Simulation summary

r2SCAN gives monoclinic RhCoSb4 in Pc an average bond length from Rh to its 6 closest atoms of 2.629 Å and an average bond length from Co to its 6 closest atoms of 2.572 Å.
r2SCAN gives monoclinic Rh2Mn3Se8 in C2/m (remark: not the ground state) an average bond length from Rh to its 6 closest atoms of 2.505 Å.